Simulation summary

Task: estimate the rev-vdW-DF2 result for a HfPdSi(10-10) slab (P-62m) (7.6 Å thick film) (remark: doubtful: it includes the strain energy of another functional's geometry).
Answer: surface formation energy 2.21 J m⁻²

Q: What does r²SCAN give for a PRuTi(10-10) slab (P-62m) (5.4 Å thick film)?
A: The surface formation energy is 2.52 J m⁻².

Task: estimate the HSE result for a MgS2Sc(11-20) slab (R-3m) (7.2 Å thick film) (remark: doubtful: it includes the strain energy of another functional's geometry).
Answer: surface formation energy 1.04 J m⁻²

Task: estimate the GGA-PBEsol result for an AsCoHf(010) slab (Pnma) (9.4 Å thick film).
Answer: surface formation energy 2.33 J m⁻²

Q: What does HSE give for a CoPt3(111) slab (Pm-3m) (6.6 Å thick film) (remark: doubtful: it includes the strain energy of another functional's geometry)?
A: The surface formation energy is 1.75 J m⁻².

Q: What does HSE give for a Mg4Sr(110) slab (I4/m) (20.3 Å thick film) (remark: doubtful: it includes the strain energy of another functional's geometry)?
A: The surface formation energy is 0.65 J m⁻².

Q: What does r²SCAN give for a Cs2PdTe2(010) slab (Immm) (8.2 Å thick film)?
A: The surface formation energy is 0.32 J m⁻².

Q: What does optB88-vdW give for an AgCuHfIn(110) slab (F-43m) (11.5 Å thick film) (remark: doubtful: it includes the strain energy of another functional's geometry)?
A: The surface formation energy is 1.28 J m⁻².

Q: What does HSEsol+SOC give for an ordered LaGa0.5Al2.5(010) slab (Amm2) (16.5 Å thick film) (remark: doubtful: it includes the strain energy of another functional's geometry)?
A: The surface formation energy is 1.30 J m⁻².

Q: What does HSE give for an AuLa2Pt2(101) slab (P4/mbm) (12.1 Å thick film) (remark: doubtful: it includes the strain energy of another functional's geometry)?
A: The surface formation energy is 1.05 J m⁻².

Q: What does HSE give for an AmCl3(0001) slab (P6_3/m) (8.2 Å thick film) (remark: doubtful: it includes the strain energy of another functional's geometry)?
A: The surface formation energy is 0.14 J m⁻².

Task: estimate the r²SCAN result for the (010) surface of Sc2Ge2Se5 (Cm) (10.9 Å film).
Answer: surface formation energy 0.22 J m⁻²

Task: estimate the GGA-PBEsol result for the (010) surface of In2Al (Fddd) (4.8 Å film).
Answer: surface formation energy 0.64 J m⁻²

Task: estimate the r²SCAN result for an ordered Mn2Ga0.5Al0.5(100) slab (Cmmm) (3.9 Å thick film) (remark: doubtful: the reference from which the result counts may be unsound).
Answer: surface formation energy 0.95 J m⁻²

Task: estimate the r2SCAN+D3(BJ) result for a BaGePd(001) slab (P2_13) (13.5 Å thick film).
Answer: surface formation energy 1.10 J m⁻²

Q: What does PBEsol+SOC give for a Fe3Sn(10-10) slab (P6_3/mmc) (4.6 Å thick film)?
A: The surface formation energy is 1.37 J m⁻².

Q: What does GGA-PBEsol give for a tetragonal SiU3(101) slab (7.3 Å thick film)?
A: The surface formation energy is 2.01 J m⁻².

Q: What does HSE give for the (010) surface of Nb3WMo6 (P21/m) (4.5 Å film) (remark: doubtful: it includes the strain energy of another functional's geometry)?
A: The surface formation energy is 3.07 J m⁻².

Q: What does HSE give for a Ge2Ni3Sr(10-10) slab (P6_3/mmc) (3.5 Å thick film) (remark: doubtful: it includes the strain energy of another functional's geometry)?
A: The surface formation energy is 1.61 J m⁻².

Q: What does r²SCAN give for a KNaPdS2(010) slab (Cmc2_1) (16.5 Å thick film)?
A: The surface formation energy is 0.58 J m⁻².

Task: estimate the r²SCAN result for a Ga3Y(111) slab (Pm-3m) (9.7 Å thick film).
Answer: surface formation energy 0.96 J m⁻²

Q: What does HSE give for an AlFe2(001) slab (I4_1/amd) (22.3 Å thick film) (remark: doubtful: it includes the strain energy of another functional's geometry)?
A: The surface formation energy is 1.86 J m⁻².

Task: estimate the PET-OMat-S (machine-learned potential) result for a GaMnSn(001) slab (I4/mmm) (12.2 Å thick film).
Answer: surface formation energy 0.56 J m⁻²

Q: What does DFT-LDA give for a Na2PtS2(010) slab (Immm) (16.5 Å thick film) (remark: doubtful: it includes the strain energy of another functional's geometry)?
A: The surface formation energy is 0.51 J m⁻².

Q: What does r2SCAN+rVV10 give for the (001) surface of Mn2Pd6Ag (C2/m) (7.8 Å film) (remark: not the ground state; doubtful: it includes the strain energy of another functional's geometry)?
A: The surface formation energy is 2.20 J m⁻².

Task: estimate the GGA-PBEsol result for an Al2Au2Zn(010) slab (Pmmn) (10.8 Å thick film).
Answer: surface formation energy 1.10 J m⁻²

Task: estimate the PET-OMat-S (machine-learned potential) result for a HfP2Sb2Zr3(11-20) slab (P3m1) (7.6 Å thick film).
Answer: surface formation energy 1.43 J m⁻²

Task: estimate the r²SCAN result for a Hf5MnSb2(101) slab (I4/mcm) (7.3 Å thick film) (remark: doubtful: it includes the strain energy of another functional's geometry).
Answer: surface formation energy 1.77 J m⁻²

Task: estimate the DFT-LDA result for a Cu4MnPd4(100) slab (I4/mmm) (7.9 Å thick film) (remark: doubtful: it includes the strain energy of another functional's geometry).
Answer: surface formation energy 2.48 J m⁻²

Task: estimate the r²SCAN result for a CaIrO3(110) slab (Cmcm) (6.0 Å thick film) (remark: doubtful: it includes the strain energy of another functional's geometry).
Answer: surface formation energy 1.57 J m⁻²

Task: estimate the GGA-PBEsol result for an ordered SrMg0.5Zn0.5(110) slab (Fm-3m) (5.6 Å thick film).
Answer: surface formation energy 0.51 J m⁻²

Task: estimate the r²SCAN result for a Cl6LaNa3(11-20) slab (R-3) (14.0 Å thick film).
Answer: surface formation energy 0.31 J m⁻²